formula  symmetry  system  functional  density of states within about 0.2 eV of the Fermi level [states/eV per atom]
Pd2RhV2  I4/mmm  (110) slab, film 3.8 angstroms in thickness  r2SCAN+SOC  1.089
LaZnAl  C2/m  -  BLYP  0.503